First-principles data

Within PBEsol on r2SCAN geometries, slip by 1/2[1-10] on (111) in AlSb (F-43m) (in the shuffle set) (remark: not checked against measurements) is found to have an unstable stacking energy, atoms relaxed laterally as well as along the fault normal of 733 mJ/m².
Within LDA on r2SCAN geometries, the γ-line for a rigid shift of 1/6[11-2] on the (111) plane of Ru (Fm-3m) (εxx = εyy = +2%, with x and y in the plane) (remark: not checked against measurements) is found to have an unstable SFE with out-of-plane relaxation only of 554 mJ/m² and a generalized stacking fault energy (GSFE) at the end of the slip path, relaxed only normal to the fault plane of -745 mJ/m².